| Crystal | Symmetry | Case | Method | Remark | Result |
|---|---|---|---|---|---|
| Pb3Sn2Se5 | I4/mmm | - | HSE06 | doubtful: the gap is so narrow that the bands may be crossed or inverted | calculated Eg (direct) 0.137 eV |
| Hf5SnN8 | F-43m | - | HSE06 | - | calculated Eg (direct) 2.055 eV; hole effective mass mh* harmonically averaged over directions 0.586 mₑ; G_Hill 111.4 GPa; Young's modulus (Voigt–Reuss–Hill average) 286.5 GPa; c11 337.6 GPa; c12 166.3 GPa |
| NaGaCr₂O₈ | C2/m, No. 12 | +3.6% (100) biaxial strain, out-of-plane dimension fixed | HSE06 | - | calculated Eg (direct) 3.731 eV; elastic strain energy 11.74 meV/atom; average in-plane stress (tensile positive) 3.695 GPa |
| ordered Mg₀.₅Cd₀.₂₅Zn₀.₂₅O | P3m1, No. 156 | biaxial ε∥ = -1.2%, (0001) plane | vdW-DF-cx | - | calculated Eg (direct) 0.774 eV |
| WTeO6 | Cmmm | - | AM05 | - | calculated Eg (direct) 1.208 eV |
| Bi₃O₄Cl | P4/mmm, No. 123 | - | DD-RSH-CAM | - | calculated Eg (direct) 2.972 eV |
| ordered Sn₀.₆₂₅Ge₀.₃₇₅O | P4mm, No. 99 | 33% unlike-species pairs, P4mm ordering | HSE06@PBE | - | calculated Eg (direct) 1.316 eV |
| ordered PbHf₀.₆Ti₀.₄O₃ | R3m, No. 160 | - | r2SCAN | - | calculated Eg (direct) 2.982 eV |
| Ag4Cd2Si2SeSTe6 | P1 | - | PBE0 | - | calculated Eg (direct) 1.700 eV |
| Cs2KGaF6 | Fm-3m | +2% uniaxial strain along [001] | PBEsol | - | calculated Eg (direct) 6.235 eV |
| IrSbP | P2₁/c, No. 14 | - | HSE06 | - | calculated Eg (direct) 1.560 eV |
| C₂As₂F₁₂N₂Te₄ | P2₁/c, No. 14 | external pressure of 8 GPa | LDA | - | calculated Eg (direct) 1.139 eV |